[r²SCAN] Co3Fe4Ni2Pt (#99), (110) slab, thickness t = 8.0 Å: density of electronic states g(E) within roughly 0.2 eV on either side of the Fermi level = 0.596 states/eV per atom, spin polarization P close to the Fermi level = -54.43 %, max. atomic spin moment m_s = 3.220 μB
[SevenNet-0 (machine-learned potential)] CsHgNaTe2 (#119), neutral vacancy on the Hg sublattice, pure-element reservoirs, 45-atom supercell: formation energy E_f = 0.49 eV
[GGA-PBEsol] Ge2Sn2Sr, (11-20) film, ~10 Å thick, indexed on the ordered crystal's axes, outermost Sn replaced by In: density of electronic states g(E) within roughly 0.2 eV on either side of the Fermi level = 0.401 states/eV per atom
[r²SCAN] CaMgGa2Al (I-4m2), (100) surface, 6.4 Å film: electron work function = 3.88 eV
[GGA-PBEsol] GaIr2Ta, (100) film, approximately 8 Å in thickness, {110}-oriented with respect to the parent tetragonal axes: cell parameter a = 4.001 Å, b = 7.414 Å, mean nearest-neighbour (NN) spacing = 2.672 Å, out-of-plane distance between the outermost atoms = 6.509 Å
[r²SCAN] BaIn3Pt (#129), (100) slab, thickness t = 4.8 Å: electron work function = 3.15 eV
[GGA-PBEsol] Ni5Ge (Cmmm), (100) surface, 5.3 Å film: total magnetic moment per atom = 0.21 μB/atom
[GGA-PBEsol] AsIn2Sb (#26), neutral vacancy on the Sb sublattice, supercell size: 32 atoms (remark: doubtful: the moment doesn't fit the electron count, so bands are partly filled on this k-mesh): M_tot per cell = 0.743 μB, max. atomic spin moment m_s = 0.101 μB